First-principles data

Compound  Symmetry  Case  Theory  Result
tetragonal NaLaCo4P4  P4/mmm, tetragonal  -  r2SCAN+DMFT at 600 K with a fixed double counting  resistivity change with the assumed scattering rate scaled by 0.1 76 %
monoclinic Tl2PbVO4  P21/m, monoclinic  temperature: 300  Boltzmann equation in PET-OMat, on a structure that the potential relaxed and DFT didn't  mean phonon thermal conductivity κ_ph at room temperature from the Peierls-Boltzmann equation with a learned interatomic potential 0.82 W m⁻¹ K⁻¹; phonon thermal conductivity in the direction of highest conductivity at room temperature from Boltzmann transport calculations with an ML potential 1.33 W m⁻¹ K⁻¹; smallest principal value of the MLIP-based BTE lattice thermal conductivity tensor at room temperature 0.39 W m⁻¹ K⁻¹; lattice thermal conductivity anisotropy ratio κ_max/κ_min at room temperature (BTE, machine-learned potential) 3.40; Tr(κ_L)/3 of the isotope-pure crystal at room temperature from the phonon Boltzmann equation with an ML interatomic potential 0.82 W m⁻¹ K⁻¹; mean relative phonon linewidth at room temperature (BTE, machine-learning potential) 7.43 %
orthorhombic SbP  Pnma, orthorhombic  temperature: 600, bands: hse06, carriers: electrons, doping: 19  perturbation theory (r2SCAN)  ε_inf specified in the AMSET settings 17.9
monoclinic Ti2Ta2O9  P2/m, monoclinic  (010)-oriented surface  r2SCAN meta-GGA  surface energy per unit area 0.8 J m-2
tetragonal Li2PtGe2  I41/amd, tetragonal  -  r2SCAN meta-GGA  net spin moment 0.0 μ_B/atom
hexagonal SrLaY3Ge3O13  P63, hexagonal  -  HSE06 hybrid DFT  calculated minimum direct band gap 5.44 eV; bandgap calculated with spin–orbit coupling (SOC) 5.44 eV
rhombohedral Si4TeO11  R-3c, rhombohedral  -  r2SCAN meta-GGA  net spin moment 0.0 μ_B/atom
half-Heusler ScNiBi  -  temperature: 300, bands: hse06, carriers: holes, doping: 19  r2SCAN's bands fitted to HSE06's (with spin-orbit coupling)  HSE06 band gap of the underlying bands, including spin–orbit coupling 0.18 eV
orthorhombic Pb2TiVO6  Pmm2, orthorhombic  -  r2SCAN+U  ρ 7.51 g/cc; energy relative to competing phases 8 meV per atom
ZrRuSi2  Cmcm  -  r2SCAN meta-GGA  ρ 6.76 g/cc; energy relative to competing phases 136 meV per atom; cohesive energy 6.06 eV per atom; Fermi-level density of states 0.31 per eV per atom
MnGeN2  I-42d  -  r2SCAN meta-GGA  formation energy from the elements -0.4 eV per atom
cubic Rh3Ga7  Im-3m, cubic  -  r2SCAN meta-GGA  formation energy from the elements -0.4 eV per atom
MnP-type RhGe  -  -  r2SCAN meta-GGA  rigidity modulus 64 GPa; tensile modulus 170 GPa
KScBr4  P2/c  -  HSE06 hybrid DFT  calculated minimum direct band gap 4.50 eV; bandgap calculated with spin–orbit coupling (SOC) 4.44 eV; ρ 3.12 g/cc; energy relative to competing phases 29 meV per atom
RbBiSb  C2/m  -  HSE06 hybrid DFT  calculated band gap 0.5 eV
CaCd(CN2)2  R-3m  temperature: 300  PET-OMAD, anharmonic (SCPH), static frequency at 300 K, on a structure that the potential relaxed and DFT didn't  static ω(Γ) of the lowest optical branch at room temperature (SCPH, MLIP) 41 1/cm
monoclinic Cu3Ta7O19  C2, monoclinic  temperature: 300  r2SCAN+U  c-axis lattice thermal conductivity at room temperature from the Boltzmann transport equation with r2SCAN+U 2.36 W m⁻¹ K⁻¹
Pb7Bi4Te11Se2  P-1  -  r2SCAN meta-GGA  K_0 28 GPa
cubic AcP  Fm-3m, cubic  -  r2SCAN meta-GGA  mean atomic volume 31 Å³/atom
hexagonal LiMg2RuH7  P63/mmc, hexagonal  -  r2SCAN+rVV10  formation energy from the elements -0.4 eV per atom
hexagonal ErPdHg  P-62m, hexagonal  (20-21)-oriented surface  r2SCAN meta-GGA  surface energy per unit area 1.1 J m-2
rhombohedral TiGeO3  R-3, rhombohedral  -  r2SCANh  net spin moment 0.0 μ_B/atom
trigonal Y7Cu2P3S5  P3m1, trigonal  -  r2SCAN meta-GGA  K_0 95 GPa
tetragonal Ti3N5  P4/nmm, tetragonal  -  r2SCAN meta-GGA  K_0 188 GPa
monoclinic VBrF2  C2/m, monoclinic  -  r2SCAN+U+rVV10  net spin moment 0.0 μ_B/atom
perovskite YTiO3  Pnma, orthorhombic  -  r2SCAN+U  ρ 5.28 g/cc; energy relative to competing phases -42 meV per atom
monoclinic Sc2Ti3O9  C2/c, monoclinic  -  r2SCAN meta-GGA  mean atomic volume 11 Å³/atom
tetragonal Be2SiO4  I-42d, tetragonal  temperature: 1000  Boltzmann equation in r2SCAN  average lattice thermal conductivity at 1000 K from the Boltzmann transport equation with r2SCAN 18.67 W m⁻¹ K⁻¹; smallest eigenvalue of the κ_L tensor at 1000 K (r2SCAN-BTE) 18.25 W m⁻¹ K⁻¹; κ_L,max/κ_L,min at 1000 K (r2SCAN, BTE) 1.03; average frequency-normalised phonon linewidth at 1000 K (Boltzmann transport, r2SCAN) 2.03 %; off-diagonal share of the lattice thermal conductivity at 1000 K from r2SCAN Boltzmann transport 7.93 %
orthorhombic NiZn2  Cmcm, orthorhombic  -  r2SCAN, quasi-harmonic to first order  α_V/3 at room temperature (r2SCAN) 15.9 10⁻⁶/K; mean α_L (r²SCAN, 300–1000 K) 16.6 10⁻⁶/K; r2SCAN-calculated mean Grüneisen constant at room temperature 2.07; (∂P/∂T)_V at room temperature (r2SCAN) 6.68 MPa/K
orthorhombic Na2AgBi  Cmcm, orthorhombic  temperature: 600, bands: hse06, carriers: electrons, doping: 19  AMSET without the carriers' screening of phonons (r2SCAN's bands fitted to HSE06's, with spin-orbit coupling)  thermoelectric power from AMSET for 10¹⁹ electrons/cm³ at 600 K -269 μV/K; (S²σ)_max (n-type, T = 600 K, AMSET) 27.1 μW/(cm K²); maximum n-type power factor along the best axis at 600 K (AMSET) 42.9 μW/(cm K²); n-type power factor anisotropy at 600 K (AMSET, best-axis peak over worst-axis value at the same doping) 2.3; peak n-type ZT at 600 K with an assumed lattice thermal conductivity 0.59
orthorhombic In5As3S3  Pmm2, orthorhombic  -  strained cells' levels (r2SCAN, without spin-orbit coupling)  hole deformation potential 2.8 eV
rhombohedral CaMn4O5  R-3m, rhombohedral  -  r2SCAN+U  calculated band gap 2.4 eV